{"formula": "InGaZnO4 (amorphous, low density, 5.24 g/cm³)", "case": "O atom (bonded to 4 In; 3.98 Å from the defect) at an O vacancy with one H 2.5 Å away (charge -1; as H on metal; the missing O was bonded to 2 In and 2 Zn; the metals nearest to the vacant site are In at 1.7 Å, Zn at 1.8 Å, In at 2.1 Å, Zn at 2.3 Å and Ga at 3.4 Å)", "xc": "HSE06 on r2SCAN geometries", "remark": "such values missed their lab check; a learned potential made the glass; it may ionize in a larger cell; metals trap two of the electrons, and in HSE06 such forms are almost never as stable as charge +1", "quadrupole coupling C_Q of ¹⁷O [MHz]": -2.46}
{"formula": "dissociation of adsorbed CoCl2 into adsorbed CoCl and Cl on the Co-covered, Si-terminated CoSi2(111) surface (5.4 Co nm⁻²)", "case": "1.12 nm² surface supercell", "xc": "rev-vdW-DF2", "remark": "this method puts whole depositions too far uphill", "reaction energy (each species adsorbed separately) [eV]": 0.20}
{"formula": "(01-12) surface of α-AlF3 at its hexacoordinate site", "case": "reaction Al* + F* + iPrOH(g) → Al(OiPr)* + HF(g) at a top Al atom (originally bonded to 6 F), surface unit cell of 1.92 nm²", "xc": "HSE06-D3(BJ)//r2SCAN+rVV10", "remark": "not checked against measurements", "reaction energy of the ligand's uptake [eV]": -0.05}
{"formula": "theta-Al2O3", "sg": "C2/m", "case": "Si on Al's site next to Si on Al's site, charge -2, Cs symmetry, atom: the defect's Si with the shorter distance to its nearest O, with 3 O and 1 Si as neighbours", "xc": "DFT-r2SCAN", "single-atom (Einstein) wavenumber (stiffest axis, with all other atoms held) [cm-1]": 624, "single-atom (Einstein) wavenumber (middle axis, with all other atoms held) [cm-1]": 573, "single-atom (Einstein) wavenumber (softest axis, with all other atoms held) [cm-1]": 567}
{"formula": "AlAs", "sg": "F-43m, no. 216", "case": "H_i at the 30° Al-core Shockley partial, Burgers vector 1/6⟨112⟩, line along ⟨110⟩, glide plane (111), core structure: glide set, with its core atoms paired along the line, one defect per 16.1 Å of line", "xc": "HSE06 on r2SCAN geometries", "remark": "the same calculation in r2SCAN missed its lab check in Si; includes the potential of a charged line, which depends on the cell", "binding energy to the dislocation (positive if they attract, Fermi level at mid-gap, charge +1 at the core and -1 in the bulk) [eV]": 2.17, "binding energy to the dislocation (positive if they attract, charge +1) [eV]": 2.17}
{"formula": "decomposition of chemisorbed or physisorbed HfH(NH) to surface-bound Hf(NH) and H on Hf/N-terminated HfN(100)", "xc": "optB88-vdW//rev-vdW-DF2", "remark": "the same calculation in rev-vdW-DF2 missed its lab check", "activation barrier from the adsorbed reactant [eV]": 1.02}
{"formula": "Mo(110) with no preadsorbed species", "case": "band of the C-H stretch of CH bonded to two C and Mo (one mode per cell) at the reacting site after the step RuCp2 → Ru(C5H5)* + C5H5*, 1.1 nm² supercell", "xc": "rev-vdW-DF2", "remark": "not checked against measurements; the product may have lower forms", "infrared intensity (per cell, field normal to the surface) [km/mol]": 0.1}
{"formula": "Si-I", "case": "B–N defect pair (B_Si–N_Si), net spin moment: 0 μB for charge 0, 1 μB for charge -1", "xc": "DFT-r2SCAN", "remark": "such energies were too low in their lab check", "vertical emission energy if radiative (electron capture at charge 0) [eV]": 0.06, "vertical photoionization energy (electron release from charge -1) [eV]": 0.18, "vertical emission energy if radiative (hole capture at charge -1) [eV]": 0.60, "vertical photoionization energy (hole release from charge 0) [eV]": 0.71}
{"formula": "amorphous In-Ga-Zn oxide (In:Ga:Zn = 1:3:6)", "case": "Zn atom (bonded to 4 O at 1.93 to 2.02 Å), defect-free, quenched sample 6", "xc": "HSE06 on r2SCAN geometries", "remark": "such values missed their lab check; a learned potential made the glass; the sign means little, as η is near 1", "quadrupole coupling C_Q of ⁶⁷Zn [MHz]": 15.7}
{"formula": "CH3OH* → CH3* + OH* on CO-precovered Ru(10-15) (8.9 CO/nm²)", "case": "1.35 nm² surface supercell", "xc": "rev-vdW-DF2", "remark": "not checked against measurements; the layer rearranges into a higher form than its reference, and a lower one may exist; the search may have missed a lower arrangement of the layer", "reaction energy (each species adsorbed separately) [eV]": -0.51}
{"formula": "C-for-S substitution in a suspended 2H Janus MoSSe monolayer", "xc": "dielectric-dependent range-separated hybrid r2SCAN", "remark": "a charge is only barely stable; such values missed their lab check", "transition level above valence band (+1/0) [eV]": 0.15, "transition level below conduction band (+1/0) [eV]": 2.45, "transition level relative to the vacuum level (+1/0) [eV]": -6.19}
{"formula": "NaCl-type AlN with calcium substituting for 12.5% of the cations and charge-balancing vacancies at 4.17% of the nitrogen positions", "case": "no applied stress, one SQS realization with cell contents Al42Ca6N46", "xc": "DFT-PBEsol", "remark": "the same calculation in r2SCAN+rVV10 missed its lab check", "energy relative to the wurtzite phase [meV per formula unit]": 208.5}
{"formula": "a-La2Si2O7", "case": "reaction Si-O + NH3 → Si-NH2 + H-O of one molecule with one Si-O bond, for cleavage of one typical Si–O bond of length 1.61 Å, Si center bound to 4 O, departing O bound to 1 Si and 2 La, angles at O of 95° and 139° to the bond", "xc": "PBE0-D3(BJ) on r2SCAN+rVV10 geometries", "remark": "a learned potential made the glass; the attacked bond doesn't fully break", "calculated gap of the cell at Γ (at the transition state) [eV]": 6.66, "calculated gap of the cell at Γ (in the product) [eV]": 6.56}
{"formula": "aqueous cleavage of the Sn-O bond of Sn(CH3)2(OH)-OSn(OH)2CH3 (a cluster model of a tin-oxo resist) by acid hydrolysis with H3O⁺", "case": "hydrolysis reaction, 3 additional explicit waters, etchant concentration 1 mol/L", "xc": "B3LYP-D4/C-PCM", "remark": "this method missed its lab check; rough, as its top isn't a saddle; the metal has fewer neighbors than in many solids, so may react far more easily than its film; the metal may hold too few waters; ωB97M-V's barriers on metals are below measured ones; forms with a further bridge, which can be much lower, were left out", "Gibbs energy rise at 25 °C (between the two points that set ωB97M-V's barrier) [kJ/mol]": 42.9}
{"formula": "bixbyite In2O3", "sg": "Ia-3, no. 206", "case": "W–O defect pair (W_In–O_i), charge +1, C1 symmetry, local vibrational mode: the 4th highest of 5, mostly of atoms other than the defect's O", "xc": "DFT-r2SCAN", "remark": "its lab check passed, but had no case like this", "harmonic wavenumber [cm-1]": 676, "harmonic wavenumber (¹⁸O in place of ¹⁶O at the defect's O) [cm-1]": 673}
{"formula": "monoclinic HfO2", "sg": "P21/c, no. 14", "case": "Ag interstitial defect (Ag_i), charge +2, spin 1/2, about Ci symmetry, nucleus: Ag with 4 O at 2.07 Å and 2 Hf at 2.59 Å, part of the defect and with the most spin", "xc": "r2SCAN on HSE06 geometries", "net spin on the atom (in its Voronoi cell) [electrons]": 0.379}
{"formula": "TaSi2", "sg": "P6222, no. 180", "case": "diffusion of interstitial In", "xc": "PBEsol on r2SCAN geometries", "remark": "not checked against measurements", "migration barrier (along [001]) [eV]": 1.95, "migration barrier (in all three dimensions) [eV]": 2.22, "solution energy at the highest saddle (against bulk In) [eV]": 7.72}
{"formula": "one-electron reductive loss of 3 H2O from aqueous [Cu(H2PO4)2(H2O)4] giving [Cu(H2PO4)2(H2O)]⁻", "case": "ligand, in any protonation state: phosphate", "xc": "LC-ωPBE-D3(BJ)/SMD//B3LYP-D4 with no outer waters and a literature proton hydration energy", "remark": "the same calculation in ωB97M-V/SMD missed its lab check; the method's mean absolute error on like measurements is 0.44 V", "standard reduction potential vs SHE [V]": 0.54}
{"formula": "SiH2Cl2 adsorbed on Si-terminated PtSi(011) (axes b < a < c) precovered with 3.8 CH3 per nm²", "case": "1.58 nm² surface supercell", "xc": "optB88-vdW//rev-vdW-DF2", "remark": "the same calculation in rev-vdW-DF2 missed its lab check on clean surfaces", "adsorption energy (negative if bound) [eV]": -0.53, "change in adsorption energy from the clean surface (positive if weaker) [eV]": -0.07}
{"formula": "Si DB (back bonds: 2 Ge, 1 Si) near the HfO2/SiO2/Si0.75Ge0.25(001) interface (Si0.75Ge0.25 pseudomorphic to Si)", "case": "0.6 Å into the Si0.75Ge0.25 from interface 4, the lower (001) face of Si0.75Ge0.25 against SiO2, total charge 0, reaction: Si-H + H2O → Si-OH + H2", "xc": "r2SCAN+rVV10", "remark": "one path at one site in one model; not checked against measurements", "energy of the initial state relative to the neutral passivated site alone and H2O in the gas [eV]": 0.02, "energy of the transition state relative to the neutral passivated site alone and H2O in the gas [eV]": 1.56, "energy of the final state relative to the neutral passivated site alone and H2O in the gas [eV]": -0.15}
{"formula": "wurtzite GaN", "sg": "P63mc", "case": "Be on Ga's site next to P on N's site, charge 0, spin 1/2, about Cs symmetry, nucleus: Ga with 4 N at 1.94 to 1.95 Å, 4.77 Å from the atom with the most spin, mean of 2 alike", "xc": "PBEsol on HSE06 geometries", "remark": "the isotropic part lacks core polarization", "isotropic ⁶⁹Ga hyperfine coupling a [MHz]": 22.4, "axial ⁶⁹Ga hyperfine coupling b (A∥ = a + 2b) [MHz]": 5.66}
{"formula": "bare (111)-oriented copper surface", "case": "surface Cu atom (bonded to 9 Cu, and to S of the adsorbate; 0.1 Å above the adsorbate-free surface's top heavy atom; one of 2 alike) beside intact adsorbed Me2S2, θ = 1.14 nm⁻²", "xc": "RPBE ΔSCF on r2SCAN+rVV10 geometries", "remark": "its lab check passed, but had no case like this; at best metastable, as a reacted form is lower", "core-level Cu 2p3/2 binding energy (from the Fermi level, calibrated to one measured line) [eV]": 932.86, "core-level Cu 2p3/2 binding-energy shift (relative to the substrate's own line) [eV]": 0.05}
{"formula": "gas-phase ion-pair formation e⁻ + Bi(NMe2) → Bi⁻ + NMe2⁺ (rearranged) + e⁻", "xc": "CCSD(T)//ωB97X-D3(BJ)", "remark": "not checked against measurements; a ground state's spin is unsure", "thermochemical threshold energy at 0 K [eV]": 6.17}
{"formula": "bare (111)-oriented rhodium surface", "case": "N atom (bonded to H, and to 3 Rh of the surface) of intact adsorbed NH, θ = 1.01 nm⁻²", "xc": "RPBE ΔSCF on r2SCAN+rVV10 geometries", "remark": "not checked against measurements", "core-level N 1s binding-energy shift (relative to N bonded to 3 H in gaseous NH3, after adding the adsorbate-free surface's work function) [eV]": -2.83}